[PET-OMAD-S (machine-learned potential)] Ti3Zn (Pm-3n): compression modulus = 114 GPa
[PET-OMAD-S+D3(BJ) (machine-learned potential)] InN2Y (I41/amd): compression modulus = 170 GPa
[PBEsol] CSc2Sn (R-3m): compression modulus = 99 GPa
[MACE-MPA-0 (machine-learned potential)] As2PSb3Sc6 (C2/m): compression modulus = 74 GPa
[PBEsol] F6PbPd (R-3): compression modulus = 9 GPa
[PET-MAD-S 1.6 (machine-learned potential)] Cd2ZnF6 (P-3m1): compression modulus = 117 GPa
[PET-OMat-S (machine-learned potential)] N4NbTa2V (Pmm2): compression modulus = 329 GPa
[SevenNet-l3i5 (machine-learned potential)] BaCaGe4S10 (P1): compression modulus = 29 GPa
[SevenNet-l3i5 (machine-learned potential)] Ag5AuO4 (C2/m) (remark: doubtful: it relaxed to a cell whose proportions differ from the given one's by over 8%): compression modulus = 35 GPa
[Stillinger-Weber (force field)] Cd3Se2Te4Zn3 (Cm): compression modulus = 56 GPa
[HSE06] AsLaTi (P4/nmm): compression modulus = 74 GPa
[PBEsol] AsIr2LaSi (I4mm): compression modulus = 160 GPa